First-principles data

At the r²SCAN+rVV10 level, 1T-TiS₂ [P3̄m1] (under biaxial strain of -1% in the (0001) plane) shows a wavenumber of the lowest-lying optical phonon at the Brillouin zone centre (negative if imaginary) of 161.6 cm⁻¹.